## SnSi₅C₄Ge₂ (P1), neutral silicon interstitial (Siᵢ), 24-atom supercell
r2SCAN+rVV10 results
DOS within ~0.4 eV of E_F: 0.112 states/eV per atom

## ordered Ta₀.₅Nb₀.₅N (P6̄m2)
DFT (PBE) results
DOS within ~0.4 eV of E_F: 0.190 states/eV per atom

## MoSTe (P3̄m1), neutral sulfur-site vacancy (VS), (0001) biaxial strain ε = +3% (indexed on the ordered crystal's axes), 24 atoms per cell, elemental reference states
AM05 results
remark: doubtful: it includes the strain energy of another functional's geometry
ΔE_f: 3.5 eV

## SnZrSr₂O₆ (P4/mbm), (100)-oriented surface, t_film = 11.6 Å
DFT (PBE) results
average nearest-neighbour interatomic distance: 2.134 angstrom
film thickness t from the outermost nuclear positions: 10.77 angstrom
closest atom–atom distance: 1.935 angstrom

## InN (F-43m)
DFT (PBE) results
maximum zone-centre vibrational frequency of the computational cell: 539.0 cm⁻¹

## Ta2NbN3 (P-6)
DFT (PBEsol) results
remark: doubtful: it includes the strain energy of another functional's geometry
formation energy from the elements: -1.4 eV per atom

## Cd₅MgS₃Se₃ (Pm), neutral sulfur-site vacancy (VS) (site 3 of 3), 24-atom simulation cell, with respect to the elemental phases
PET-OMat-S (machine-learned potential) results
ΔE_f: 2.7 eV

## rock-salt CsF
r2SCAN meta-GGA results
m_h* (harmonic average over directions): 1.974 m_0

## Al₅W (P6₃22), (101̄0)-oriented surface, t_film = 12.8 Å
revPBE results
remark: doubtful: it includes the strain energy of another functional's geometry
γ_surf: 2.0 J m-2

## γ-In₂S₃, ultrathin sheet, 3-layer slab
PBE+D3(BJ) results
cleavage energy E_cl: 0.3 J m-2

## ZrMoN2 (P-6)
MS2 results
remark: doubtful
DOS within ~0.4 eV of E_F: 0.243 states/eV per atom

## ZnMg₅Hg₂S₄Te₄ (P1)
TPSS results
remark: doubtful: it includes the strain energy of another functional's geometry
formation energy from the elements: -0.8 eV per atom

## Sn₂PbSe₃ (P3̄m1)
DFT (PBEsol) results
cell volume per atom: 27 Å3/atom

## ordered In₀.₅Al₀.₅P (P4̄m2), neutral phosphorus-site vacancy (VP) (next to 4 Al), 32-atom simulation cell, with respect to the elemental phases
PET-OMat-S (machine-learned potential) results
ΔE_f: 3.8 eV

## Al3In3S7 (Pm)
HSE06 hybrid DFT results
calculated band gap: 0.0 eV

## Ti₂CN (P4/mmm), neutral nitrogen-site vacancy (VN), 32-atom supercell
DFT (PBE) results
average outward displacement of the defect's nearest neighbors: 0.104 angstrom
displacement d_max of the most displaced host atom: 0.112 angstrom